Calculated properties

| formula | system | method | remark | intrinsic switching field from the maximum slope of the energy path, forward [MV/cm] | homogeneous-switching coercive field from the path's steepest slope, backward [MV/cm] |
|---|---|---|---|---|---|
| Ce-substituted Pca2₁ Hf0.5Zr0.5O2, 12.5% of cation sites | (001) epitaxial film, biaxial strain of -2%, alloy modelled by one Hf14Zr14Ce4O64 SQS, spatially uniform switching via a tetragonal structure | DFT (PBEsol) | the same calculation in r2SCAN+rVV10 missed its lab check; real films switch at far lower fields | 9.4 | 8.4 |
| wz-GaN:Zn,Si with 8.33% Zn and 8.33% Si as percentages of all cation sites | (0001)-oriented film at -2% epitaxial strain, biaxial, one Ga40Zn4Si4N48 special quasirandom structure, uniform switching through the hexagonal layered (h-BN-type) phase | r2SCAN meta-GGA | the same calculation in r2SCAN+rVV10 missed its lab check; real films switch at far lower fields | 51.3 | 53.5 |
| Cd-doped wurtzite ZnO with Cd on 8.33% of cation sites | (0001)-oriented film at -1% epitaxial strain, biaxial, one Zn44Cd4O48 special quasirandom structure, uniform switching through the hexagonal layered (h-BN-type) phase | DFT-LDA | the same calculation in r2SCAN+rVV10 missed its lab check; real films switch at far lower fields | 43.6 | 42.9 |
| polar orthorhombic (Pca21) Hf0.5Zr0.5O2 with N on 3.12% of the anion sites and compensating vacancies on 1.56% of the O sites | (001) film at -2% biaxial strain, one quasi-random Hf16Zr16O61N2 cell, uniform polarization reversal with the polar and spacer layers swapping roles | r2SCAN+rVV10 | this method missed its lab check; real films switch at far lower fields | 12.4 | 9.0 |
| wz-GaN:Ca,Zr with 16.7% Ca and 16.7% Zr as percentages of all cation sites | (0001)-oriented film at 0% epitaxial strain, biaxial, one Ga32Ca8Zr8N48 special quasirandom structure, uniform switching through the hexagonal layered (h-BN-type) phase | DFT (PBEsol) | the same calculation in r2SCAN+rVV10 missed its lab check; real films switch at far lower fields | 23.7 | 25.2 |
| wz-AlN:Mg,Mo with 6.25% Mg and 2.08% Mo as percentages of all cation sites | σ = 0, Al44Mg3MoN48 SQS (one configuration), homogeneous P reversal, wurtzite → h-BN-like → inverted wurtzite | DFT (PBEsol) | the same calculation in r2SCAN+rVV10 missed its lab check; real films switch at far lower fields | 21.7 | 22.9 |
| polar orthorhombic (Pca21) HfO2 with Er on 6.25% of the cation sites and compensating vacancies on 1.56% of the O sites | ε = +2% (biaxial), (111) film, Hf30Er2O63 SQS supercell, uniform P reversal, spacer and polar layers trading places | DFT (PBEsol) | the same calculation in r2SCAN+rVV10 missed its lab check; another path to the same state is lower; real films switch at far lower fields | 15.9 | 13.2 |
| Y-doped wurtzite AlN with Y on 8.33% of cation sites | (0001)-oriented film at +3% epitaxial strain, biaxial, one Al44Y4N48 special quasirandom structure, uniform switching through the hexagonal layered (h-BN-type) phase | DFT-LDA | the same calculation in r2SCAN+rVV10 missed its lab check; real films switch at far lower fields | 19.7 | 19.6 |
| ZrO2 (polar orthorhombic, No. 29) doped with Ge and Ce on 3.12% and 3.12% of the cation sites respectively | zero stress, single Zr30GeCeO64 SQS, homogeneous polarization switching via Pbcm, O ions crossing the cation planes | DFT (PBEsol) | the same calculation in r2SCAN+rVV10 missed its lab check; real films switch at far lower fields | 14.1 | 14.4 |
| ZrO2 (polar orthorhombic, No. 29) doped with Sc and W on 12.5% and 6.25% of the cation sites respectively | stress-free, single Zr26Sc4W2O64 special quasirandom structure, collective polarization reversal through the nonpolar tetragonal intermediate | DFT-LDA | the same calculation in r2SCAN+rVV10 missed its lab check; real films switch at far lower fields | 10.2 | 9.1 |
| ZrO2 (polar orthorhombic, No. 29) doped with Zn and Mo on 6.25% and 6.25% of the cation sites respectively | stress-free, single Zr28Zn2Mo2O64 special quasirandom structure, collective polarization reversal through the nonpolar tetragonal intermediate | DFT-LDA | the same calculation in r2SCAN+rVV10 missed its lab check; probably an upper bound; the tetragonal structure is distorted; real films switch at far lower fields | 6.6 | 7.5 |
| HfO2 (polar orthorhombic, No. 29) doped with La and V on 6.25% and 6.25% of the cation sites respectively | unstressed, a single quasi-random Hf28La2V2O64 supercell, uniform P reversal in which polar and spacer layers trade places | DFT (PBEsol) | the same calculation in r2SCAN+rVV10 missed its lab check; another path to the same state is lower; real films switch at far lower fields | 8.8 | 9.3 |
| polar orthorhombic (Pca21) HfO2 with Tb on 6.25% of the cation sites and compensating vacancies on 1.56% of the O sites | zero stress, single Hf30Tb2O63 SQS, homogeneous polarization switching via Pbcm, O ions crossing the cation planes | r2SCAN+rVV10 | this method missed its lab check; real films switch at far lower fields | 18.5 | 17.9 |
| polar Pca2₁ Hf0.5Zr0.5O2 with cation-site Al and anion-site H fractions of 6.25% and 3.12% respectively | zero stress, single Hf15Zr15Al2O62H2 SQS, homogeneous polarization switching via Pbcm, O ions crossing the cation planes | DFT (PBEsol) | the same calculation in r2SCAN+rVV10 missed its lab check; real films switch at far lower fields | 16.2 | 15.3 |
| polar orthorhombic (Pca21) HfO2 with Be on 3.12% of the cation sites and compensating vacancies on 1.56% of the O sites | ε = -2% (biaxial), (001) film, Hf31BeO63 SQS supercell, uniform P reversal, spacer and polar layers trading places | DFT (PBEsol) | the same calculation in r2SCAN+rVV10 missed its lab check; real films switch at far lower fields | 13.8 | 15.3 |
| wz-GaN:Zn,Ti with 16.7% Zn and 16.7% Ti as percentages of all cation sites | (0001)-oriented film at 0% epitaxial strain, biaxial, one Ga32Zn8Ti8N48 special quasirandom structure, uniform switching through the hexagonal layered (h-BN-type) phase | DFT-LDA | the same calculation in r2SCAN+rVV10 missed its lab check; real films switch at far lower fields | 32.2 | 31.9 |
| polar orthorhombic (Pca21) Hf0.5Zr0.5O2 | (011) film at +1% biaxial strain, one quasi-random Hf16Zr16O64 cell, uniform polarization reversal through the tetragonal structure | r2SCAN meta-GGA | the same calculation in r2SCAN+rVV10 missed its lab check; real films switch at far lower fields | 13.8 | 13.4 |
| HfO2 (polar orthorhombic, No. 29) doped with Y and Nb on 6.25% and 6.25% of the cation sites respectively | (001) epitaxial film, biaxial strain of -2%, alloy modelled by one Hf28Y2Nb2O64 SQS, spatially uniform switching via a tetragonal structure | r2SCAN meta-GGA | the same calculation in r2SCAN+rVV10 missed its lab check; real films switch at far lower fields | 16.7 | 16.7 |
| wz-AlN:Ca,Ti with 16.7% Ca and 16.7% Ti as percentages of all cation sites | (0001)-oriented film at +2% epitaxial strain, biaxial, one Al32Ca8Ti8N48 special quasirandom structure, uniform switching through the hexagonal layered (h-BN-type) phase | DFT (PBEsol) | the same calculation in r2SCAN+rVV10 missed its lab check; real films switch at far lower fields | 18.9 | 17.4 |
| wurtzite AlN with Ca on 8.33% of the cation sites and Hf on 8.33% of the cation sites | (0001) film at +1% biaxial strain, one quasi-random Al40Ca4Hf4N48 cell, uniform polarization reversal through the layered hexagonal structure | DFT-LDA | the same calculation in r2SCAN+rVV10 missed its lab check; real films switch at far lower fields | 24.8 | 23.6 |
| polar orthorhombic (Pca21) HfO2 with Gd on 6.25% of the cation sites and compensating vacancies on 1.56% of the O sites | biaxially strained (0%) (001) film, single Hf30Gd2O63 SQS, coherent polarization reversal, O-crossing path through Pbcm (cation planes traversed) | DFT-LDA | the same calculation in r2SCAN+rVV10 missed its lab check; real films switch at far lower fields | 18.9 | 18.8 |
| polar orthorhombic (Pca21) ZrO2 with Zn on 3.12% of the cation sites and compensating vacancies on 1.56% of the O sites | biaxially strained (-2%) (111) film, single Zr31ZnO63 SQS, coherent polarization reversal, O-crossing path through Pbcm (cation planes traversed) | DFT (PBEsol) | the same calculation in r2SCAN+rVV10 missed its lab check; real films switch at far lower fields | 13.4 | 13.8 |
| HfO2 (polar orthorhombic, No. 29) doped with Y and W on 6.25% and 3.12% of the cation sites respectively | zero stress, single Hf29Y2WO64 SQS, homogeneous polarization switching via Pbcm, O ions crossing the cation planes | DFT (PBEsol) | the same calculation in r2SCAN+rVV10 missed its lab check; real films switch at far lower fields | 18.7 | 18.7 |
| polar orthorhombic (Pca21) Hf0.5Zr0.5O2 with Ca on 3.12% of the cation sites and Ta on 6.25% of the cation sites | stress-free, one quasi-random Zr15Hf14Ta2CaO64 cell, uniform polarization reversal through the tetragonal structure | r2SCAN+rVV10 | this method missed its lab check; real films switch at far lower fields | 13.3 | 13.7 |
| HfO2 (polar orthorhombic, No. 29) doped with Y and V on 9.38% and 9.38% of the cation sites respectively | zero stress, single Hf26Y3V3O64 SQS, homogeneous polarization switching via Pbcm, O ions crossing the cation planes | r2SCAN+rVV10 | this method missed its lab check; real films switch at far lower fields | 14.5 | 14.3 |
| polar o-phase HfO2 (Pca21, No. 29) with S at an anion-site fraction of 1.56% | mechanically free, Hf32O63S cell, homogeneous polarization reversal along the pathway through the tetragonal polymorph | r2SCAN meta-GGA | the same calculation in r2SCAN+rVV10 missed its lab check; the tetragonal structure is no minimum here, so the path may pass by others; real films switch at far lower fields | 16.3 | 16.4 |
| polar orthorhombic (Pca21) HfO2 with Ca on 3.12% of the cation sites and Nb on 6.25% of the cation sites | stress-free, one quasi-random Hf29Nb2CaO64 cell, uniform polarization reversal through the tetragonal structure | r2SCAN+rVV10 | this method missed its lab check; real films switch at far lower fields | 16.5 | 16.5 |
| polar orthorhombic (Pca21) HfO2 with Ho on 12.5% of the cation sites and compensating vacancies on 3.12% of the O sites | stress-free, single Hf28Ho4O62 special quasirandom structure, collective polarization reversal through the nonpolar tetragonal intermediate | r2SCAN meta-GGA | the same calculation in r2SCAN+rVV10 missed its lab check; real films switch at far lower fields | 10.4 | 3.1 |
| polar orthorhombic (Pca21) ZrO2 with In on 6.25% of the cation sites and compensating vacancies on 1.56% of the O sites | biaxially strained (0%) (111) film, single Zr30In2O63 SQS, coherent polarization reversal, O-crossing path through Pbcm (cation planes traversed) | r2SCAN+rVV10 | this method missed its lab check; real films switch at far lower fields | 16.3 | 14.9 |
| polar orthorhombic (Pca21) HfO2 with Lu on 6.25% of the cation sites and compensating vacancies on 1.56% of the O sites | (111) epitaxial film, biaxial strain of -2%, alloy modelled by one Hf30Lu2O63 SQS, spatially uniform switching via a tetragonal structure | r2SCAN+rVV10 | this method missed its lab check; real films switch at far lower fields | 13.3 | 11.8 |
| polar orthorhombic (Pca21) HfO2 with Sc on 12.5% of the cation sites and compensating vacancies on 3.12% of the O sites | (001) epitaxial film, biaxial strain of 0%, alloy modelled by one Hf28Sc4O62 SQS, spatially uniform switching via a tetragonal structure | r2SCAN meta-GGA | the same calculation in r2SCAN+rVV10 missed its lab check; the tetragonal structure is distorted; real films switch at far lower fields | 17.3 | 13.0 |
| wurtzite ZnO with Cd on 25% of the cation sites | (0001) film at -1% biaxial strain, one quasi-random Zn36Cd12O48 cell, uniform polarization reversal through the layered hexagonal structure | DFT (PBEsol) | the same calculation in r2SCAN+rVV10 missed its lab check; real films switch at far lower fields | 37.6 | 36.2 |